{"compound": "KAuBr2Cl2", "space_group": "C2/c", "method": "HSE06 hybrid DFT", "calculated E_gap [eV]": 2.3}
{"compound": "monoclinic TlHg₃Cl₇", "space_group": "C2/m, monoclinic", "method": "HSE06 hybrid DFT", "calculated E_gap [eV]": 3.2}
{"compound": "MnAl2O4 spinel", "space_group": "Fd-3m", "method": "GW (G₀W₀@r²SCAN)", "calculated E_gap [eV]": 5.3}
{"compound": "monoclinic Ba₄SiI₄", "space_group": "C2/m, monoclinic", "method": "HSE06 hybrid DFT", "calculated E_gap [eV]": 0.8}